Computed values

With r2SCAN+rVV10, we obtain for SiH$_4$ adsorbed on the clean m-HfO$_2$(001) surface (coverage 0.95 per nm², reacted: split into SiH3 (on Hf and O) and H (on Hf), 1 Si-H bond opened) (remark: not checked against measurements; the surface is metastable, as it has a lower form; other products may be lower) an adsorption energy of the reacted state relative to the gas-phase molecule (negative if exothermic) of -1.99 eV.

With rev-vdW-DF2//r2SCAN+rVV10, we obtain for ClF$_3$ on Si(100)-(2×1) with each dimer atom capped by a single F (coverage 0.85 per nm², reacted: split into Cl (on Si) and 3 × F (on Si), 3 Cl-F bonds opened) (remark: not checked against measurements; other products may be lower) an adsorption energy of the reacted state relative to the gas-phase molecule (negative if exothermic) of -10.70 eV.